compound	symmetry	measured	functional	result
monoclinic Na₂BeSiSe₄	No. 15	-	r2SCAN meta-GGA	density ρ 3.57 g/cm³; formation energy with respect to competing phases 38 meV atom⁻¹; cohesive energy per atom 3.55 eV/atom
NiSe	Cmcm	NiSe (phase not stated): density 7.2 g/cm³ (300 K), cohesive energy 728 kJ/mol (heats of formation)	r2SCAN meta-GGA	density ρ 7.04 g/cm³; formation energy with respect to competing phases 98 meV atom⁻¹; cohesive energy per atom 3.84 eV/atom; density of states at the Fermi level 0.50 per eV per atom
V17S32	P-3m1	-	r2SCAN meta-GGA	density ρ 3.55 g/cm³; formation energy with respect to competing phases 28 meV atom⁻¹; cohesive energy per atom 4.61 eV/atom
half-Heusler ThPtSn	-	-	r2SCAN meta-GGA	density ρ 11.55 g/cm³; formation energy with respect to competing phases -110 meV atom⁻¹; cohesive energy per atom 6.14 eV/atom